compound & symmetry & theory & magnetisation [T] & spin polarisation at Fermi level [%] \\
\hline
L12 Fe$_3$Ga & Pm-3m, No. 221 & r2SCAN & 1.75 & -48 \\
KPu$_3$Br$_8$ & Pm-3m, No. 221 & r2SCAN+rVV10 & 0.52 & 100 \\
Sr$_4$V$_3$O$_{10}$ & I4/mmm, No. 139 & r2SCAN & 0.17 & 97 \\